Simulation summary

Within DFT-HSE06, a freestanding 2H-phase MoS₂ monolayer with one S atom replaced by Cl under 2% in-plane biaxial compression (remark: the spin is unsure; such sites, shapes and spins missed their lab check) is found to have a net spin moment (charge -1) of 2 μB.
An O atom (in CHO2; bonded to C, and to Si of the surface) of reacted HCOOH (split into CHO2 (on Si) and H (on Si)) on bare Si(100) p(2×2) surface with tilted dimers (surface concentration Γ = 0.85 nm⁻²) was studied in r2SCAN ΔSCF on r2SCAN+rVV10 geometries (remark: other products may be lower), where its core-level O 1s binding energy (from the vacuum level of the adsorbate-free surface, calibrated to one measured line) equals 537.72 eV.
An O atom (bonded to 2 Ga and 1 Zn; 3.49 Å from the defect) at an O vacancy (charge +2; the missing O was bonded to 1 Ga and 2 Zn; nearest metals Zn at 2.0 Å, Zn at 2.0 Å, Ga at 2.6 Å, Ga at 2.9 Å and In at 3.7 Å) in amorphous-phase InGaZnO₄ was studied in DFT-r2SCAN (remark: not checked against measurements; a learned potential made the glass; includes a lasting rearrangement of the glass; without the cell's charged background, about 0.2 eV higher per unit of positive charge; with the core hole its sign may differ), where its initial-state O 1s binding-energy shift (relative to its element's mean in the defect-free film) equals 0.03 eV and its initial-state O 1s binding-energy shift (relative to the same atom without the defect) equals 0.18 eV.
Within PBEsol ΔSCF on r2SCAN+rVV10 geometries, a C atom (bonded to 3 H and C) of intact adsorbed BuOH on bare TiN (100) substrate (surface concentration Γ = 0.86 nm⁻²) (remark: its lab check passed, but had no case like this; the hole is probably overscreened in this small cell) is found to have a core-level C 1s binding energy (from the Fermi level, calibrated to one measured line) of 286.06 eV.
Within ωB97M-V without VV10//ωB97X-D3(BJ), gaseous SnMe2 (name: dimethyltin) is found to have a dipole moment of 0.21 D.
Within rev-vdW-DF2, C in place of one Ni atom 4.0 Å below the ferromagnetic Ni(111) surface (C relaxes off the site) (remark: this method missed its lab check on pure metals) is found to have a substitution energy (C taken from gaseous CH4 minus 2 H2, Ni returned to ferromagnetic solid Ni) of 3.13 eV.
Within ωB97M-V//ωB97X-D3(BJ), the gas-phase ion-pair formation e⁻ + BH2(NMe2) → BH(NMe2)⁺ + H⁻ + e⁻ (remark: not checked against measurements) is found to have a thermochemical threshold energy at 0 K of 10.06 eV.
the AsF₅ crystal (2 formula units per primitive cell of the P63/mmc molecular crystal) was studied in rev-vdW-DF2 (remark: this method missed its lab check on differences between like compounds; this functional's sublimation energies depend on the pseudopotentials), where its static sublimation energy (no vibrations) equals 34.7 kJ/mol, its sublimation enthalpy at 298 K equals 29.7 kJ/mol, its energy to separate the crystal into unrelaxed molecules equals 35.1 kJ/mol and its energy change of a free molecule on relaxing from its shape in the crystal equals -0.5 kJ/mol.
The removal of one surface atom as H2O(g) on HCl-dosed m-ZrO₂(-111), initially clean, at an uptake of 1.5 HCl nm⁻² (surface area of 1.33 nm² per cell) was studied in HSE06//r2SCAN+rVV10 (remark: not checked against measurements; an upper bound), where its removal energy (at the easiest site found, with any ligands taken from the surface) equals 2.17 eV.
COOH adsorbed on Mo(110) precovered with 6.2 O per nm² (1.12 nm² cell) was studied in RPBE//rev-vdW-DF2 (remark: the same calculation in rev-vdW-DF2 missed its lab check on clean surfaces), where its formation energy (against H2O(g), CH4(g) and H2(g)) equals 1.81 eV and its change in adsorption energy from the clean surface (positive if weaker) equals 0.27 eV.
Within DFT-HSE06, the Si_Al defect in cubic aluminum antimonide is found to have a distance from the Si atom to its nearest neighbour, Sb (charge -1) of 2.64 Å and a displacement of the Si atom from the lattice site (charge -1) of 1.71 Å.
Within DFT-r2SCAN, interstitial C at the coherent interface of C54 TiSi2(001) with O-terminated α-quartz SiO2(0001) (most stable interstitial site, one solute atom per 0.59 nm², matched at 1:1 surface cells, rotated by 0.1°, SiO2 strained by -2.9% and -3.4%, with a the shortest axis and c the longest) (remark: not checked against measurements; an idealized interface, with no sites tried inside the SiO2) is found to have a segregation energy from an interstitial site in bulk TiSi2 (negative if bound) of -1.94 eV.
Within HISS, O vacancy near the amorphous HfO₂/amorphous InGa₃Zn₂O₈ interface (0.2 Å into the amorphous HfO2 from interface 1, total charge +1, reaction: H in the O vacancy → the vacancy + H on a nearby anion) (remark: one path at one site in one model; not checked against measurements) is found to have a forward barrier of 1.19 eV, a reverse barrier of 0.70 eV and a reaction energy (final less initial state) of 0.49 eV.
Within PBE0-D3(BJ), gaseous SnH3(SiH3) is found to have a dipole moment of 0.25 D, a HOMO energy of -8.00 eV, a computed HOMO-LUMO gap of 7.64 eV, a zero-point energy of 116.2 kJ/mol, a standard entropy at 298 K of 306 J/(mol K) and a harmonic wavenumber of the strongest infrared band of 1934 cm-1.
Pt(acac)2 adsorbed on α-Al₂O₃(0001), hydroxylated to 15.3 bridging OH per nm² (associative (non-dissociative) adsorption at 0.73 nm⁻²) was studied in r2SCAN+rVV10, where its net Bader charge on the adsorbate equals 0.03 e and its vacuum level shift on adsorption equals 0.24 eV.
Within DFT-r2SCAN, P21/c monoclinic ZrO₂ with 6.25% Al and 3.12% Ge cation-site substitution and 1.56% compensating O-site vacancies (zero stress, one Zr₂₉Al₂GeO₆₃ special quasirandom structure (SQS)) is found to have a mean static permittivity (at fixed strain) of 19.9, a lowest principal static permittivity (at fixed strain) of 17.3, a middle principal static permittivity (at fixed strain) of 20.3 and a highest principal static permittivity (at fixed strain) of 22.2.
Within ωB97M-V/SMD//B3LYP-D4, the oxidation of the Ge–Si bond in the SiGe cluster model GeHF₂-SiH₃ by H₂O₂ in aqueous solution (multistep oxidation in 1 M etchant with 3 extra explicit solvent waters) (remark: this method missed its lab check) is found to have an electronic energy of the product complex relative to the separated reactants of -494.0 kJ/mol.
Within r2SCAN+rVV10, one Rh atom on free-standing monolayer 1H-MoTe2 with one Mo vacancy (where it lands, in a periodic sheet of 62 atoms) is found to have a highest filled level relative to the vacuum (on the atom's side) of -4.73 eV and a lowest empty level relative to the vacuum (on the atom's side) of -4.32 eV.
An O atom (neighbours Ga at 1.95 Å (which has 5 O), In at 2.05 Å (5 O), In at 2.15 Å (6 O), In at 2.35 Å (4 O); 2.9 Å from the defect) at an O vacancy (charge 0; the missing O was bonded to 3 In and 1 Zn; nearest metals Zn at 1.6 Å, In at 1.9 Å, In at 2.5 Å, In at 2.9 Å and In at 3.1 Å) in amorphous multicomponent oxide with In, Ga and Zn cations in a mole ratio of 3:1:2 (smeared by 1 eV, energy axis anchored to the peak position measured for ZnO) was studied in LAK with a full core hole on r2SCAN geometries (remark: not checked against measurements; a learned potential made the glass; it may ionize in a larger cell), where its peak cross-section of the O K-edge absorption (1st of 4 peaks) equals 0.81 Mb, its peak cross-section of the O K-edge absorption (2nd of 4 peaks) equals 0.81 Mb, its peak cross-section of the O K-edge absorption (3rd of 4 peaks) equals 0.69 Mb and its peak cross-section of the O K-edge absorption (4th of 4 peaks) equals 0.40 Mb.
the second transition state in the aqueous oxidation of the Si-Si bond of Si(OSiH3)2(SiH3)-SiH3 (a cluster model of silicon under its native oxide) by H2O2 (3 further explicit waters, etchant at 1 mol/L, multistep oxidation; at this point: Si-O forms, Si-Si breaks, O-O breaks and H transfer) was studied in B3LYP-D4/C-PCM, where its Si-Si distance (bond to the leaving group) equals 2.501 Å and its magnitude of the imaginary frequency equals 376 cm-1.
Within DFT-r2SCAN, a Ga atom (bonded to 5 O; 2.55 Å from the defect) at interstitial H (charge -1; as a hydroxyl; nearest metals Ga at 2.4 Å, Ga at 2.6 Å, Ga at 2.7 Å, Ga at 2.8 Å and Ga at 2.9 Å) in amorphous-phase Ga₂O₃ (remark: such values missed their lab check; a learned potential made the glass; metals trap two of the electrons, and in HSE06 such forms are almost never as stable as charge +1; includes a lasting rearrangement of the glass) is found to have a quadrupole coupling C_Q of ⁷¹Ga of 5.8 MHz and a field-gradient asymmetry η of 0.58.
N at the (10-11)[1-210] symmetric tilt grain boundary in hcp Ru (one solute atom per 0.66 nm²) was studied in RPBE (remark: the same calculation in r2SCAN missed its lab check), where its segregation energy from an interstitial site in bulk Ru (negative if bound) (most stable site) equals -0.63 eV.
Within PBEsol on rescaled r2SCAN geometries, a freestanding [100]-oriented nanowire, 0.8 nm in diameter, of dimolybdenum nitride [I4₁/amd, No. 141] (18-atom Mo₁₂N₆ repeat unit, axial transport at 300 K) (remark: not checked against measurements; partly reconstructed from the ideal cut) is found to have a ballistic conductance (Fermi level shifted by -0.2 eV) of 6.93 G₀, a ballistic conductance (Fermi level shifted by -0.1 eV) of 6.16 G₀, a ballistic conductance (Fermi level shifted by +0.1 eV) of 3.92 G₀ and a ballistic conductance (Fermi level shifted by +0.2 eV) of 4.94 G₀.
Within PBEsol on r2SCAN+rVV10 geometries, substitutional Sc_Hf defect at the (010) 180° domain wall of Pca2_1 Hf₀.₅Zr₀.₅O₂ (tetragonal distortion pattern retained, polar layers in registry, cations ordered in alternating (001) planes, q = -1, defect at fractional coordinates (0, 0, 0) of the nonpolar parent, 53 Å² of wall per defect, wall migration without O atoms leaving their cation tetrahedra) (remark: not checked against measurements) is found to have a barrier for the same area of wall without the defect of 0.127 eV.